Calculated properties

With HSE06-D3//r2SCAN+rVV10, we obtain for TiCl4 adsorbed on fluorinated monoclinic ZrO2(-111), with 18.0 F per nm² (coverage 0.75 per nm², intact) (remark: not checked against measurements; partly dissociated, with a bond stretched by over 18%; the surface is metastable, as it has a lower form; a bond of the surface opens) an adsorption energy (negative if bound) of -1.21 eV.